crystal; space group; functional; volume [Å³/atom]
MgCrRh2; Fm-3m; DFT-r2SCAN; 14
VZrSr2O6; Pnma; r²SCAN+U; 13
Ba3IrZn; P21/m; r²SCAN+rVV10; 38
UCr3Na4Se8; R-3m; DFT-r2SCAN; 22
Sr2GeCl6; P2_1/c; r²SCAN+rVV10; 26
Ti7As4; C2/m; DFT-r2SCAN; 16
Au2Cs6ICl2; C2/m; r²SCAN+rVV10; 50
Tl2AsHS4; P1; r²SCAN+rVV10; 24